Simulation summary

Within RPBE on r²SCAN+rVV10 geometries, one Sb atom on a free-standing 1H-MoSe2 sheet with a MoSe3 vacancy complex cut from the top side, three Se neighbours of the missing Mo being absent (remark: not checked against measurements; leaving the opening costs more) is found to have a barrier to pass through the sheet from where it lands (from above) of 0.81 eV and a barrier to pass through the sheet from where it lands (from below) of 0.68 eV.
Within HSE06+rVV10 on r²SCAN+rVV10 geometries, single Cs atom on freestanding monolayer h-BN with one N vacancy (remark: not checked against measurements; assumes that the spin changes freely) is found to have a barrier to pass through the sheet from where it lands (from above) of 10.22 eV and a barrier to pass through the sheet from where it lands (from below) of 10.22 eV.
Within HSE06+rVV10 on r²SCAN+rVV10 geometries, single Y atom on free-standing pristine h-BN monolayer (remark: not checked against measurements) is found to have a barrier to pass through the sheet from where it lands of 6.37 eV.
isolated Ag atom on substrate-free 1H-MoSe2 single layer with a through-thickness Se divacancy, one Se atom missing from each face at the same lateral site was studied in HSE06+rVV10 on r²SCAN+rVV10 geometries (remark: not checked against measurements), where its barrier to pass through the sheet from where it lands equals 2.25 eV.
Within RPBE on r²SCAN+rVV10 geometries, one Ti atom on free-standing pristine monolayer InSe (remark: not checked against measurements; a trap on the path costs more to leave; the highest hop lies on one face, not in the crossing; assumes that the spin changes freely) is found to have a barrier to pass through the sheet from where it lands of 0.07 eV.
Within RPBE on r²SCAN+rVV10 geometries, isolated Re atom on a suspended pristine InSe monolayer (remark: not checked against measurements; may not be converged; a trap on the path costs more to leave) is found to have a barrier to pass through the sheet from where it lands of 0.13 eV.
one Al atom on a perfect hexagonal SiO2 bilayer sheet without a substrate was studied in r²SCAN+rVV10 (remark: not checked against measurements), where its barrier to pass through the sheet from where it lands equals 0.97 eV.
Within r²SCAN+rVV10, one Sn atom on free-standing monolayer 1H-MoSe2 with a vacancy of one Mo and all its six Se neighbours (remark: not checked against measurements; the empty opening is metastable; the atom falls into the opening, which then holds it; leaving the opening costs more) is found to have a barrier to pass through the sheet from where it lands of 0.00 eV.
a single Ir adatom on free-standing pristine monolayer h-BN under 2% biaxial tensile strain was studied in rev-vdW-DF2 on r²SCAN+rVV10 geometries (remark: not checked against measurements; assumes that the spin changes freely), where its barrier to pass through the sheet from where it lands equals 3.98 eV.
Within RPBE on r²SCAN+rVV10 geometries, single Bi atom on S-deficient freestanding monolayer 1T-TiS2, one S atom removed from the top surface (remark: not checked against measurements) is found to have a barrier to pass through the sheet from where it lands (from above) of 3.08 eV and a barrier to pass through the sheet from where it lands (from below) of 2.28 eV.
one Mo adatom on unsupported monolayer 1H-MoS2 with both S sites of one vertical column occupied by O was studied in HSE06+rVV10 on r²SCAN+rVV10 geometries (remark: not checked against measurements; a trap on the path costs more to leave; assumes that the spin changes freely), where its barrier to pass through the sheet from where it lands equals 2.12 eV.
one Zr atom on free-standing monolayer 1H-MoS2 with two neighbouring S vacancies in the upper face was studied in RPBE on r²SCAN+rVV10 geometries (remark: not checked against measurements), where its barrier to pass through the sheet from where it lands (from above) equals 4.24 eV and its barrier to pass through the sheet from where it lands (from below) equals 1.40 eV.
Within r²SCAN+rVV10, single Pt atom on freestanding pristine monolayer 1T-ZrS2 (remark: not checked against measurements; may not be converged) is found to have a barrier to pass through the sheet from where it lands of 2.30 eV.
Within HSE06+rVV10 on r²SCAN+rVV10 geometries, one Ca atom on free-standing pristine monolayer 1T-SnS2 (remark: not checked against measurements; a trap on the path costs more to leave) is found to have a barrier to pass through the sheet from where it lands of 2.12 eV.
single Ag atom on freestanding single-vacancy (SV) graphene, one C atom removed was studied in rev-vdW-DF2 on r²SCAN+rVV10 geometries (remark: not checked against measurements), where its barrier to pass through the sheet from where it lands equals 2.94 eV and its barrier to pass through the sheet from its deepest site equals 2.86 eV.
one Ag atom on free-standing pristine monolayer 1T-PtS2 was studied in RPBE on r²SCAN+rVV10 geometries (remark: not checked against measurements; the highest hop lies on one face, not in the crossing), where its barrier to pass through the sheet from where it lands equals 2.87 eV.